Simulation summary

Na3UNp2S6 (space group C2/m) was studied in DFT-r2SCAN, where its electrons per atom (filled shells, S 3p) equals 4.7 and its band centre from the valence band top (filled shells, S 3p) equals -3.74 eV. Within DFT-r2SCAN, La₂NiPdCu (space group P2₁/m, #11) is found to have an electrons per atom (filled shells, Pd 4d) of 9.3, a band centre from the Fermi level (filled shells, Pd 4d) of -3.30 eV, an electrons per atom (filled shells, Cu 3d) of 9.7 and a band centre from the Fermi level (filled shells, Cu 3d) of -2.75 eV.